First-principles data

A Zn atom (bonded to 4 O; 2.39 Å from the defect) at interstitial H (charge +1; as a hydroxyl; nearest metals Zn at 2.4 Å, Zn at 2.4 Å, Zn at 2.5 Å, Zn at 2.8 Å and Zn at 2.8 Å) in amorphous In-Zn-O with In:Zn = 1:5 was studied in DFT (r2SCAN) (remark: not checked against measurements; a learned potential made the glass; without the cell's charged background, about 0.2 eV higher per unit of positive charge; with the core hole its sign may differ), where its initial-state Zn 1s core-level binding energy shift relative to the Zn average in the defect-free film equals 0.56 eV and its initial-state Zn 1s core-level binding energy shift relative to the same atom in the defect-free structure equals 0.61 eV.